When TaNb2WSe8 (Imm2) is calculated with vdW-DF-cx, the ρ_calc is 7.89 g/cm3, the E_compound − E_competing phases is 10 meV atom⁻¹ and the Fermi-level density of states is 0.66 per eV per atom.